Simulation summary

1. W₂AlN₃ (space group Immm): SevenNet-0 (machine-learned potential) highest zone-centre vibration of the computed cell 927.1 cm⁻¹
2. MgTiO3 (space group I4/mcm): PBE highest zone-centre vibration of the computed cell 859.1 cm⁻¹
3. cubic perovskite potassium nickel trifluoride (space group Pm-3m), +1.5% biaxial strain parallel to (001): PBE highest zone-centre vibration of the computed cell 447.1 cm⁻¹, largest spin moment on one atom 1.559 μB, energy relative to the unstrained cell 2.724 meV/atom, mean in-plane stress, positive in tension 2.124 GPa [observed: unstrained KNiF3 (cubic, Pm-3m): ordered moment = 2.2 μB (for Ni, 4.2 K)]
4. Li2TaNbO6 (space group C2/c): MACE-MPA-0 (machine-learned potential) highest zone-centre vibration of the computed cell 726.0 cm⁻¹, energy relative to the C2 order 0.001 meV/atom
5. ScCuMn₂S₄ (space group P4/mmm): PET-OMat-S (machine-learned potential) highest zone-centre vibration of the computed cell 351.1 cm⁻¹
6. ZrO₂ (zirconium dioxide) (space group Ccce), in the unit cell of TiO₂: PBEsol highest zone-centre vibration of the computed cell 832.4 cm⁻¹
7. MnZnS₂ (space group Cm), -0.5% biaxial strain parallel to (001): PBE highest zone-centre vibration of the computed cell 318.7 cm⁻¹, largest spin moment on one atom 3.881 μB, energy relative to the unstrained cell 0.341 meV/atom, mean in-plane stress, positive in tension -0.535 GPa
8. CsRbPdHgI6 (space group P42/mmc): MACE-MPA-0 (machine-learned potential) highest zone-centre vibration of the computed cell 187.1 cm⁻¹, energy relative to the I-4m2 order -0.054 meV/atom